Calculated properties

With binary-encounter-Bethe (BEB) theory on G0W0 levels//ωB97X-D3(BJ), we obtain for gaseous HCHO (name: formaldehyde) (remark: not checked against measurements) a total electron impact ionisation cross-section at 12 eV of 0.0701 Å², a total electron impact ionisation cross-section at 15 eV of 0.306 Å², a total electron impact ionisation cross-section at 20 eV of 0.998 Å², a total electron impact ionisation cross-section at 30 eV of 2.31 Å², a total electron impact ionisation cross-section at 50 eV of 3.57 Å² and a total electron impact ionisation cross-section at 70 eV of 3.98 Å².
With binary-encounter-Bethe (BEB) theory on G0W0 levels//ωB97X-D3(BJ), we obtain for gaseous SiF2(NH2)2 (name: diaminodifluorosilane) (remark: not checked against measurements) a total electron impact ionisation cross-section at 12 eV of 0.174 Å², a total electron impact ionisation cross-section at 15 eV of 0.716 Å², a total electron impact ionisation cross-section at 20 eV of 2.38 Å², a total electron impact ionisation cross-section at 30 eV of 5.51 Å², a total electron impact ionisation cross-section at 50 eV of 8.62 Å² and a total electron impact ionisation cross-section at 70 eV of 9.68 Å².
Calculations on gaseous NiFCl (name: chlorofluoronickel) with binary-encounter-Bethe (BEB) theory on Hartree-Fock orbitals with an ωB97M-V threshold (remark: not checked against measurements) yield a total electron impact ionisation cross-section at 12 eV of 0.00395 Å² and a total electron impact ionisation cross-section at 15 eV of 0.484 Å².
Calculations on gaseous ZnCl(OAc) (name: (acetato)chlorozinc) with binary-encounter-Bethe (BEB) theory on G0W0 levels//ωB97X-D3(BJ) (remark: not checked against measurements) yield a total electron impact ionisation cross-section at 12 eV of 0.115 Å², a total electron impact ionisation cross-section at 15 eV of 1.27 Å², a total electron impact ionisation cross-section at 20 eV of 3.79 Å², a total electron impact ionisation cross-section at 30 eV of 7.82 Å², a total electron impact ionisation cross-section at 50 eV of 11.7 Å² and a total electron impact ionisation cross-section at 70 eV of 12.9 Å².
Calculations on gaseous CuF(hfac) (name: fluoro(hexafluoroacetylacetonato)copper) with binary-encounter-Bethe (BEB) theory on Hartree-Fock orbitals with an ωB97M-V threshold (remark: not checked against measurements) yield a total electron impact ionisation cross-section at 12 eV of 0.145 Å², a total electron impact ionisation cross-section at 15 eV of 0.488 Å², a total electron impact ionisation cross-section at 20 eV of 1.94 Å², a total electron impact ionisation cross-section at 30 eV of 6.75 Å², a total electron impact ionisation cross-section at 50 eV of 12.9 Å² and a total electron impact ionisation cross-section at 70 eV of 15.8 Å².